HSE06@PBE predicts that galena (lead sulphide) (Fm3̄m) (biaxially strained by +1% in the (001) plane, cell otherwise fixed) has a calculated smallest valence-to-conduction band gap at the same k-point of 0.931 eV. In the lab, unstrained PbS (rocksalt, Fm-3m) shows a smallest direct gap of 0.41 eV (300 K).

PET-OMAD-S (machine-learned potential) predicts that ZrTiN (Cmmm) (uniaxial ε_[010] = +2%, ε_⊥ = 0) has an energy relative to the unstrained structure of 5.613 meV atom⁻¹ and a uniaxial stress (tension positive) of 6.338 GPa.

PET-MAD-S 1.6 (machine-learned potential) gives Pt3Zn3Sn2 (Pmm2) a compression modulus of 103 GPa.

PET-MAD-S 1.6 (machine-learned potential) gives ScInSn (F4̄3m) a V/N of 26.3 Å3/atom.